Compound, Symmetry, Case, Functional, Result
monoclinic BiNiO3, "P21/c, No. 14", temperature: 300, r2SCAN, "Γ_4ph/Γ_total of heat-carrying phonons at room temperature (r2SCAN, BTE) 12.6 %; mean free path above which phonons carry half of the heat at room temperature (Boltzmann transport, r²SCAN) 26.0 nm"
Rb3In10Sb7, Cc, temperature: 300, r²SCAN+rVV10, "Γ_4ph/Γ_total of heat-carrying phonons at room temperature (r2SCAN, BTE) 17.3 %; mean free path above which phonons carry half of the heat at room temperature (Boltzmann transport, r²SCAN) 5.5 nm"
delafossite CuScO2, "R-3m, No. 166", temperature: 300, r2SCAN, "Γ_4ph/Γ_total of heat-carrying phonons at room temperature (r2SCAN, BTE) 17.0 %; mean free path above which phonons carry half of the heat at room temperature (Boltzmann transport, r²SCAN) 76.2 nm"
trigonal CdMn3SeS3, "P3m1, No. 156", temperature: 300, r2SCAN, "Γ_4ph/Γ_total of heat-carrying phonons at room temperature (r2SCAN, BTE) 22.2 %; mean free path above which phonons carry half of the heat at room temperature (Boltzmann transport, r²SCAN) 46.2 nm"
monoclinic BaB2C8, "Cm, No. 8", temperature: 300, r2SCAN, "Γ_4ph/Γ_total of heat-carrying phonons at room temperature (r2SCAN, BTE) 4.3 %; mean free path above which phonons carry half of the heat at room temperature (Boltzmann transport, r²SCAN) 42.3 nm"
cubic Mg3VS4, "Pm-3m, No. 221", "temperature: 300, grain: 20", r²SCAN+rVV10, "Γ_4ph/Γ_total of heat-carrying phonons at room temperature (r2SCAN, BTE) 13.2 %; mean free path above which phonons carry half of the heat at room temperature (Boltzmann transport, r²SCAN) 73.7 nm"
orthorhombic In4Te2S, "Pnnm, No. 58", temperature: 300, r²SCAN+rVV10, "Γ_4ph/Γ_total of heat-carrying phonons at room temperature (r2SCAN, BTE) 20.0 %; mean free path above which phonons carry half of the heat at room temperature (Boltzmann transport, r²SCAN) 10.6 nm"
hexagonal LiTaW2ON4, "P-6c2, No. 188", temperature: 300, r2SCAN, "Γ_4ph/Γ_total of heat-carrying phonons at room temperature (r2SCAN, BTE) 10.1 %; mean free path above which phonons carry half of the heat at room temperature (Boltzmann transport, r²SCAN) 40.1 nm"
tetragonal CuHg2InS4, "I-42m, No. 121", temperature: 300, r2SCAN, "Γ_4ph/Γ_total of heat-carrying phonons at room temperature (r2SCAN, BTE) 39.0 %; mean free path above which phonons carry half of the heat at room temperature (Boltzmann transport, r²SCAN) 10.0 nm"
Ru5Os4Ga3Al3Si9, P-1, temperature: 300, r2SCAN, "Γ_4ph/Γ_total of heat-carrying phonons at room temperature (r2SCAN, BTE) 4.8 %; mean free path above which phonons carry half of the heat at room temperature (Boltzmann transport, r²SCAN) 74.7 nm"
cubic Ag3Ge5P6, "I-43m, No. 217", temperature: 300, r²SCAN+rVV10, "Γ_4ph/Γ_total of heat-carrying phonons at room temperature (r2SCAN, BTE) 23.9 %"
Ca11Fe2N10, Cm, temperature: 300, r2SCAN, "Γ_4ph/Γ_total of heat-carrying phonons at room temperature (r2SCAN, BTE) 5.5 %; mean free path above which phonons carry half of the heat at room temperature (Boltzmann transport, r²SCAN) 21.6 nm"
Ag3Sn2Si3P6, I-43m, temperature: 300, r2SCAN, "Γ_4ph/Γ_total of heat-carrying phonons at room temperature (r2SCAN, BTE) 14.0 %"
monoclinic Dy6ReO12, "P21/c, No. 14", temperature: 300, r2SCAN, "Γ_4ph/Γ_total of heat-carrying phonons at room temperature (r2SCAN, BTE) 22.3 %; mean free path above which phonons carry half of the heat at room temperature (Boltzmann transport, r²SCAN) 10.0 nm"
triclinic RuOs2GaAlSi3, "P-1, No. 2", temperature: 300, r2SCAN, "Γ_4ph/Γ_total of heat-carrying phonons at room temperature (r2SCAN, BTE) 5.5 %; mean free path above which phonons carry half of the heat at room temperature (Boltzmann transport, r²SCAN) 72.0 nm"
orthorhombic Ba7Ru2O12, "P21212, No. 18", temperature: 300, r2SCAN, "Γ_4ph/Γ_total of heat-carrying phonons at room temperature (r2SCAN, BTE) 4.7 %; mean free path above which phonons carry half of the heat at room temperature (Boltzmann transport, r²SCAN) 27.2 nm"